DFT results

Formula & Space group & Theory & Remark & Elastic stiffness coefficient c$_{11}$ [GPa] & Elastic stiffness coefficient c$_{12}$ [GPa] & Elastic stiffness coefficient c$_{13}$ [GPa] & Elastic stiffness coefficient c$_{33}$ [GPa] & Elastic stiffness coefficient c$_{44}$ [GPa] \\
\hline
AlIn$_{2}$NSb$_{2}$ & #119 & PBEsol & doubtful: the cell is unstable against strain in DFT & 58.49 & 77.74 & 55.63 & 71.81 & 22.34 \\
Ba2Rh & P-3m1 & PET-OMAD-S (machine-learned potential) & - & 26.96 & 8.84 & -9.69 & -87.78 & -74.56 \\
BiAlHg$_{2}$O$_{6}$ & #146 & MACE-MPA-0 (machine-learned potential) & - & 211.5 & 102.9 & 59.66 & 124.4 & 1.35 \\
SnCdK$_{2}$S$_{4}$ & #82 & optB88-vdW & doubtful: the cell is unstable against strain in DFT & 58.57 & 22.15 & 19.05 & 21.86 & 9.77 \\
K$_2$RbPS$_4$ & I-42m & SOGGA & doubtful: the cell is unstable against strain in DFT & 42.06 & 9.54 & 10.61 & 26.21 & 2.61 \\
AlBaSb$_{2}$O$_{8}$ & #164 & LDA & doubtful: the cell is unstable against strain in DFT & 122.1 & 95.23 & 31.56 & 104.5 & -30.78 \\
AuTi$_{2}$ & #140 & PET-OMat-S (machine-learned potential) & - & 135.4 & 116.9 & 86.99 & 210.7 & 8.79 \\
Ga$_{2}$AgW & #123 & PET-OMAD-S (machine-learned potential) & doubtful: the cell is unstable against strain in DFT & 225.6 & 74.77 & 129.5 & 257.5 & 70.41 \\